Computed values

When Zr3TiSeTe7 (P3m1) is calculated with r2SCAN+D3(BJ), the N(E) within ~0.4 eV of EF is 0.373 states/eV per atom.

We ran TM on Sc2Rh4Pt2B (I4/mmm) and found that its N(E) within ~0.4 eV of EF is 0.641 states/eV per atom.

We ran vdW-DF2 on a neutral vacancy on the Ta sublattice in Hf3TaRu2 (P4/mmm) (24-atom cell) and found that its N(E) within ~0.4 eV of EF is 0.644 states/eV per atom.

When TiNb4Ge3 (I4/mcm) is calculated with DFT-r2SCAN, the N(E) within ~0.4 eV of EF is 0.600 states/eV per atom.